Simulation summary

HSE06-D3(BJ)//r2SCAN+rVV10 predicts that the reaction Al* + 3 F* + HI(g) → AlF2I(g) + HF(g) at the added Al atom (originally bonded to 5 F) on α-AlF$_3$(01-12) with an added AlF$_3$ monomer (1.92 nm² cell) (remark: r2SCAN+rVV10 missed its lab check on which materials etch) has an overall ΔE per removed atom of 3.41 eV.
DD-PBE0 gives an interstitial O2 molecule in amorphous In-Ga-Zn oxide (In:Ga:Zn = 3:1:1) (at a site beside a void where it rests at charge 0 as a triplet O2 molecule, with O bonded to no metal, and O bonded to no metal) (remark: a learned potential made the glass; not checked against measurements, and a related check on crystals missed; one site in one model; includes a lasting rearrangement of the glass) a (-2/0) thermodynamic transition level below the conduction band edge of 0.74 eV, a (-1/0) thermodynamic transition level below the conduction band edge of 0.72 eV and a (-2/-1) thermodynamic transition level below the conduction band edge of 0.76 eV.
r²SCAN predicts that Ni diffusion by exchange with a vacancy in trigonal ditungsten carbide (space group P-31m, No. 162) (on W's site, paired with a vacancy of W) (remark: not checked against measurements; activation energies built on it missed their lab check) has a barrier to migration parallel to the (001) plane of 2.80 eV, an E$_m$ (3D), upper bound of 2.85 eV and a peak energy of the highest impurity–vacancy exchange step, measured from the most strongly bound impurity–vacancy pair of 1.38 eV.
ωB97M-V/C-PCM//B3LYP-D4 gives the aqueous cleavage of the Ge-N bond of Ge(OH)3-NHGeH3 (a cluster model of germanium oxynitride) by H3PO4 (3 further explicit waters, etchant at 1 mol/L, associative path) (remark: this method missed its lab check) a Gibbs energy change ΔG for forming the prereaction complex from the separated reactants at 25 °C of 12.5 kJ mol⁻¹, a Gibbs free energy change at 25 °C from the separated reactants to transition state 1 (Ge-O bond-forming step) of 11.4 kJ mol⁻¹, a Gibbs free energy of the intermediate (adduct) relative to the separated reactants at 25 °C of -28.4 kJ mol⁻¹, a ΔG of TS2 vs. separated reactants (Ge–N cleavage, 25 °C) of 13.5 kJ mol⁻¹ and a product-complex free energy at 25 °C, referenced to the free reactants of -22.4 kJ mol⁻¹.